First-principles data

r²SCAN+U run on Cs2TlCrF6 in Fm-3m finished: net magnetic moment = 0.0 μB per atom
r2SCAN meta-GGA run on Fe2Pt3 in Fdd2 finished: net magnetic moment = 1.5 μB per atom